Simulation summary

PBEsol on HSE06 geometries run on wurtzite GaN in P63mc, Ru on Ga's site, charge 0, spin 1/2, about Cs symmetry, nucleus: Ru with 4 N at 2.00 to 2.04 Å, part of the defect and with the most spin (remark: not checked against measurements) finished: quadrupolar coupling constant of ruthenium-101 = -152 MHz